| crystal | symmetry | functional | DOS near E_F (about ±0.4 eV) [states/eV per atom] |
|---|---|---|---|
| Au16Cu15Mo | I4/mmm, tetragonal | GGA-PBEsol | 0.402 |